GeScW₂ [P-1]
functional: r²SCAN
volume: 17.5 Å³/atom

H₃Mn₇Nb₂Ta₄ [R32]
functional: r²SCAN
volume: 13.0 Å³/atom

Mg7NiMn6O14 [R-3]
functional: r2SCAN+U
volume: 10.0 Å³/atom

GeSTe [P2₁/c]
functional: r2SCAN+rVV10
volume: 30.6 Å³/atom

Ag2RhSiSe5 [P21/m]
functional: HSE06+D3
volume: 22.2 Å³/atom

GaNTi [P3m1]
functional: r²SCAN
volume: 11.9 Å³/atom

IrPtS₅Zr [P2/m], spin-paired calculation
functional: r2SCAN+rVV10
volume: 19.5 Å³/atom

Ca₄O₇V₃ [R-3]
functional: HSE06
volume: 11.9 Å³/atom

N₂OTa₂ [Ibca]
functional: r²SCAN
volume: 11.7 Å³/atom

Mn4Ir3Al4 [I4mm]
functional: r²SCAN
volume: 14.7 Å³/atom

La2FeS4 [P-1]
functional: r2SCAN+rVV10
volume: 23.1 Å³/atom

Sb₄Te₃ [R-3m]
functional: r2SCAN+rVV10
volume: 32.2 Å³/atom

Al₂O₆SnZn [P1]
functional: r2SCAN+rVV10
volume: 10.2 Å³/atom

WSiO4 [I41/a]
functional: r2SCAN+U
volume: 9.2 Å³/atom

BGa₆ [P-1]
functional: r²SCAN
volume: 17.8 Å³/atom

Bi₃ClO₂SSe [I4mm]
functional: r²SCAN
volume: 21.8 Å³/atom

CuO₄Rb₂V [P-4]
functional: r²SCAN
volume: 18.8 Å³/atom

CsF₁₄H₄NSi [P2₁]
functional: r²SCAN
volume: 13.2 Å³/atom

CrVTe4 [Pmn21]
functional: r2SCAN+rVV10
volume: 25.6 Å³/atom

TaNbSi2N6 [Pbcn]
functional: r²SCAN
volume: 11.6 Å³/atom

NiS₆Sb₂Sn [P-31m]
functional: r2SCAN+rVV10
volume: 22.0 Å³/atom

AuBa₂F₃MnTe₂ [Cm]
functional: r2SCAN+rVV10
volume: 24.9 Å³/atom

CrZr4O8 [P21212]
functional: r²SCAN
volume: 11.7 Å³/atom

O₆TbVZr [P2/c]
functional: r²SCAN
volume: 12.0 Å³/atom

In₄(C₄H₁₀S)F₁₂·H₂O [P1]
functional: r²SCAN
volume: 11.0 Å³/atom

Al2BN3 [C2]
functional: r²SCAN
volume: 9.7 Å³/atom

Cs2SrSnI6 [P21/c]
functional: r²SCAN
volume: 48.9 Å³/atom

AuNi₂ [P4/nmm]
functional: r²SCAN
volume: 12.9 Å³/atom

Al₂Be₃Cu₁₆ [Fm-3m]
functional: r²SCAN
volume: 11.4 Å³/atom

B₆C₈Mg₃ [C2/c]
functional: r²SCAN
volume: 9.4 Å³/atom

BaCs₂I₄ [R-3]
functional: r²SCAN
volume: 53.9 Å³/atom

Ag₃CuNi [Pbcm]
functional: r²SCAN
volume: 14.8 Å³/atom